[DFT-r2SCAN] Rh-Ir-Al compound RhIr2Al3 (No. 123): E_form = -1.1 eV per atom
[PET-OMAD-S (machine-learned potential)] La2Y2PSbBi2 (P2/m): E_form = -1.1 eV per atom
[PET-MAD-S 1.6 (machine-learned potential)] MgGa2SiN4 (No. 25): E_form = -0.9 eV per atom
[DFT-PBEsol] Co9Al2Ga (Immm): E_form = -0.2 eV per atom
[DFT (LDA)] MgGa2SeSTe2 (No. 1): E_form = -0.7 eV per atom
[DFT-HSE06] NiIn2 (P4/mmm) (remark: doubtful: it includes the strain energy of another functional's geometry): E_form = -0.2 eV per atom
[DFT-r2SCAN] scandium nitride Sc4N3 (No. 221): E_form = -1.8 eV per atom
[DFT-PBEsol] strontium zinc nitride Sr2ZnN2 (No. 12): E_form = -0.5 eV per atom